Calculated properties

DD-r²SCAN predicts that S on O's site in monoclinic ZrO2 (space group P21/c) (on the O site with 3 Zr neighbours at a mean 2.09 Å, net spin 1 μB at charge +1 and 0 μB at charge 0) (remark: it has rearranged away from the named sites; one charge is never the lowest (negative U)) has a (+1/0) donor level above the valence band of 1.94 eV and a (+1/0) donor level below the conduction band of 4.07 eV. r²SCAN with HSE06 band edges predicts that Ce on Si's site in β-Si3N4 (space group P63/m) (remark: less sure for a partly filled d or f shell; a charge may not be stable; the carriers may be the host's own; the host's gap may be too narrow; not checked against measurements) has a (-1/-2) double acceptor level above the valence band of 5.72 eV and a (-1/-2) double acceptor level below the conduction band of 0.04 eV. DD-r²SCAN gives Ga on Si's site next to a vacancy of C in 4H-SiC (space group P63mc) (on the hexagonal site of Si and the quasi-cubic site of C, net spin 0 μB at charge +1 and 1 μB at charge 0) a (+1/0) donor level above the valence band of 2.18 eV and a (+1/0) donor level below the conduction band of 1.33 eV. r²SCAN+rVV10+SOC gives Cd atom occupying the B lattice site of a freestanding h-BN single layer (remark: such values missed their lab check) a (+1/0) donor level above the valence band of -0.23 eV, a CTL (+1/0) w.r.t. vacuum of -6.27 eV, a (0/-1) acceptor level above the valence band of 1.89 eV and a CTL (0/-1) w.r.t. vacuum of -4.15 eV. rev-vdW-DF2 predicts that freestanding 1T-PtS2 monolayer with one Ti adatom (remark: depends on the cell's size; the same atoms are lower as another defect; such values missed their lab check) has a (0/-1) acceptor level above the valence band of 2.34 eV, a (0/-1) acceptor level below the conduction band of -0.58 eV and a CTL (0/-1) w.r.t. vacuum of -4.22 eV. r²SCAN+rVV10 with HSE06 band edges predicts that In on the Mo site in 3R-molybdenum disulfide (remark: a charge may not be stable; this method missed its lab check) has a (-2/-3) triple acceptor level above the valence band of 1.42 eV and a (-2/-3) triple acceptor level below the conduction band of 0.01 eV. DFT-HSE06 predicts that a C interstitial in As2Se3 (arsenic triselenide) (space group No. 12) (remark: a lower state may be missing; this method missed its lab check) has a (+2/-2) transition level above the valence band of 0.50 eV and a (+2/-2) transition level below the conduction band of 0.52 eV. r²SCAN with HSE06 band edges predicts that Sb on the Ta site in B-tantalum pentoxide (space group No. 15) (remark: the host's gap is unsure) has a (0/-2) transition level above the valence band of 3.81 eV and a (0/-2) transition level below the conduction band of 0.94 eV. DFT-r2SCAN predicts that Pb on the Ga site in wurtzite gallium nitride (M_tot = 1 μ_B at q = 0, M_tot = 0 μ_B at q = -1) (remark: one charge would lose its carrier to a band; this method missed its lab check) has a (0/-1) acceptor level above the valence band of 2.50 eV and a (0/-1) acceptor level below the conduction band of -0.14 eV. DD-r²SCAN predicts that an O vacancy defect next to La on the Hf site in monoclinic hafnium oxide (space group No. 14) (O site type: 3 × Hf at mean 2.08 Å, spin polarization 1 μB at q = 0 and 0 μB at q = -1) has a (0/-1) acceptor level above the valence band of 5.12 eV and a (0/-1) acceptor level below the conduction band of 1.46 eV. DD-r²SCAN gives Hf on the Al site in α-alumina (minimum-energy configuration at every charge state) (remark: not checked against measurements) a (+1/0) donor level above the valence band of 7.86 eV, a pressure coefficient of the energy separation from the VBM up to the (+1/0) level of 7 meV/GPa and a pressure coefficient of the energy separation from the (+1/0) level up to the CBM of 44 meV/GPa. DFT-HSE06 predicts that N on O's site in amorphous In-Zn oxide (In:Zn = 5:1) (at an O site originally bonded to In at 2.04 Å, In at 2.07 Å, In at 2.11 Å) (remark: a learned potential made the glass; not checked against measurements, and a related check on crystals missed; one site in one model) has a (+1/-1) transition level above the valence band of 1.96 eV. DD-RSH-CAM predicts that C on the Be site in bromellite (beryllium oxide) (remark: a charge may not be stable; the host's gap may be too wide) has a (+2/+1) double donor level above the valence band of 6.51 eV, a (+2/+1) double donor level below the conduction band of 5.16 eV, a (+1/0) donor level above the valence band of 6.52 eV, a (+1/0) donor level below the conduction band of 5.15 eV, a (0/-1) acceptor level above the valence band of 7.07 eV and a (0/-1) acceptor level below the conduction band of 4.60 eV. r²SCAN with HSE06 band edges gives Pd on the Si site in zinc-blende GeSi (space group No. 216) (remark: less sure for a partly filled d or f shell) a (0/-1) acceptor level above the valence band of 0.80 eV and a (0/-1) acceptor level below the conduction band of 0.30 eV. r²SCAN+rVV10 gives Te on S's site in free-standing monolayer 1T-HfS2 (remark: one charge is never the lowest in HSE06 (negative U); such values missed their lab check) a (+2/+1) double donor level above the valence band of -0.37 eV, a (+2/+1) double donor level below the conduction band of 2.00 eV and a CTL (+2/+1) w.r.t. vacuum of -7.08 eV. r²SCAN+rVV10+SOC gives Bi on Se's site in free-standing monolayer 2H-MoSe2 (remark: such values missed their lab check) a (+1/0) donor level above the valence band of -0.21 eV, a (+1/0) donor level below the conduction band of 1.67 eV, a CTL (+1/0) w.r.t. vacuum of -5.69 eV, a (0/-1) acceptor level above the valence band of 0.66 eV, a (0/-1) acceptor level below the conduction band of 0.80 eV and a CTL (0/-1) w.r.t. vacuum of -4.82 eV. rev-vdW-DF2 predicts that Cu on W's site in free-standing monolayer 2H-WSe2 (remark: such values missed their lab check) has a (+1/0) donor level above the valence band of 0.02 eV, a (+1/0) donor level below the conduction band of 1.58 eV, a CTL (+1/0) w.r.t. vacuum of -5.29 eV, a (0/-1) acceptor level above the valence band of 1.02 eV, a (0/-1) acceptor level below the conduction band of 0.58 eV and a CTL (0/-1) w.r.t. vacuum of -4.30 eV. dielectric-dependent range-separated hybrid r²SCAN gives S on W's site in free-standing monolayer WSSe (Janus 2H) (remark: an unsure charge correction; such values missed their lab check) a (-1/-2) double acceptor level above the valence band of 2.87 eV, a (-1/-2) double acceptor level below the conduction band of -0.10 eV and a CTL (-1/-2) w.r.t. vacuum of -3.25 eV. G₀W₀@r²SCAN + r²SCAN relaxation energies predicts that Ti on the Si site in hafnon (hafnium silicate) (remark: less sure for a partly filled d or f shell; the host's gap may be too narrow; not converged with the cell's size; not checked against measurements) has a (0/-1) acceptor level above the valence band of 6.17 eV. rev-vdW-DF2 gives a vacancy of Mo in free-standing monolayer MoSSe (Janus 2H) (remark: such values missed their lab check) a (-1/-2) double acceptor level above the valence band of 1.86 eV, a (-1/-2) double acceptor level below the conduction band of -0.25 eV and a CTL (-1/-2) w.r.t. vacuum of -4.00 eV. r²SCAN with HSE06 band edges gives a Ru interstitial in alpha-quartz germanium dioxide (space group No. 152) (remark: a lower state may be missing; less sure for a partly filled d or f shell; a charge may not be stable; an unsure finite-size correction; the carriers may be the host's own; the host's gap may be too narrow) a (+5/+4) transition level above the valence band of 0.17 eV and a (+5/+4) transition level below the conduction band of 5.32 eV. r²SCAN with HSE06 band edges predicts that Ta on Zn's site in zinc-blende ZnSe (space group F-43m) (remark: spin-orbit coupling matters here, and is left out; less sure for a partly filled d or f shell; the host's gap may be too narrow) has a (+2/+1) double donor level above the valence band of 0.87 eV and a (+2/+1) double donor level below the conduction band of 1.55 eV. DFT-HSE06 gives a Cr interstitial in zinc-blende aluminum antimonide (remark: a lower state may be missing; the guest may have taken a host atom's site; spin-orbit coupling matters here, and is left out; less sure for a partly filled d or f shell; this method missed its lab check) a (+1/-1) transition level above the valence band of 1.55 eV and a (+1/-1) transition level below the conduction band of 0.20 eV. DFT-r2SCAN gives a C interstitial in 2H-aluminum nitride (minimum-energy configuration at every charge state) (remark: the spin is unsure; not checked against measurements) a (+1/0) donor level above the valence band of 2.21 eV, a pressure coefficient of the energy separation from the VBM up to the (+1/0) level of -2 meV/GPa and a pressure coefficient of the energy separation from the (+1/0) level up to the CBM of 44 meV/GPa. DD-r²SCAN predicts that B on C's site next to a vacancy of C in C (space group Fd-3m) (in its lowest form at each charge) has a (0/-1) acceptor level above the valence band of 1.89 eV, a pressure coefficient of the energy separation from the VBM up to the (0/-1) level of -3 meV/GPa and a pressure coefficient of the energy separation from the (0/-1) level up to the CBM of 9 meV/GPa. rev-vdW-DF2 predicts that Co-for-Mo substitution in a freestanding 2H-phase MoTe2 monolayer (remark: such values missed their lab check) has a (0/-1) acceptor level above the valence band of 0.80 eV, a (0/-1) acceptor level below the conduction band of 0.31 eV, a CTL (0/-1) w.r.t. vacuum of -4.28 eV, a (-1/-2) double acceptor level above the valence band of 1.62 eV, a (-1/-2) double acceptor level below the conduction band of -0.51 eV and a CTL (-1/-2) w.r.t. vacuum of -3.46 eV. r²SCAN with HSE06 band edges + a hydrogenic model with r²SCAN's band mass gives Al on the Zn site in inverse spinel zinc orthostannate (space group No. 91) (lattice site of multiplicity 4 and Wyckoff letter a, bonded to 6 O, bond lengths averaging 2.13 Å) (remark: the host's gap may be too narrow; this method missed its lab check) a (+1/0) donor level above the valence band of 3.24 eV and a (+1/0) donor level below the conduction band of 0.03 eV. Experimentally, Ge (Fd-3m) has a defect level above the valence band of 0.09 eV (for Hg, acceptor, Sb-compensated) and a defect level above the valence band of 0.09 eV (for Hg, acceptor, lower level). HISS predicts that substitutional Hg in diamond-cubic germanium (space group No. 227) (M_tot = 2 μ_B at q = 0, M_tot = 1 μ_B at q = -1) (remark: the spin is unsure; this method missed its lab check) has a (0/-1) acceptor level above the valence band of 0.19 eV and a (0/-1) acceptor level below the conduction band of 0.87 eV. DD-RSH-CAM + a hydrogenic model with r²SCAN's band mass gives Zr on the In site in cubic indium oxide (24d Wyckoff site with 6 oxygen neighbors, average site–O distance 2.19 Å) (remark: less sure for a partly filled d or f shell; the host's gap may be too wide; this method missed its lab check) a (+1/0) donor level above the valence band of 3.65 eV and a (+1/0) donor level below the conduction band of 0.03 eV. DD-RSH-CAM predicts that Si on Zr's site in HfZrO4 (space group P-1) (an ordered alloy) has a (0/-1) acceptor level above the valence band of 5.36 eV, a (0/-1) acceptor level below the conduction band of 1.15 eV, a (-1/-2) double acceptor level above the valence band of 5.67 eV and a (-1/-2) double acceptor level below the conduction band of 0.84 eV. Measurements on Si (Fd-3m) find a defect level above the valence band of 0.39 eV (for Co, acceptor). HSEsol predicts that substitutional Co in diamond cubic silicon (space group No. 227) (minimum-energy configuration at every charge state) has a (0/-1) acceptor level above the valence band of 0.55 eV, a pressure coefficient of the energy separation from the VBM up to the (0/-1) level of 6 meV/GPa and a pressure coefficient of the energy separation from the (0/-1) level up to the CBM of -23 meV/GPa. DFT-HSE06 predicts that P on the N site in sinoite (disilicon dinitride oxide) (remark: the host's gap may be too narrow) has a (+1/0) donor level above the valence band of 0.80 eV, a (+1/0) donor level below the conduction band of 5.79 eV, a (0/-2) transition level above the valence band of 5.72 eV and a (0/-2) transition level below the conduction band of 0.88 eV.